DFT results

With r2SCAN, we obtain for TiTaS3 (P21/m, monoclinic) a ΔHf of -1.38 eV/atom. With r2SCAN, we obtain for PrCuSi (P63/mmc, hexagonal) a ΔHf of -0.66 eV/atom.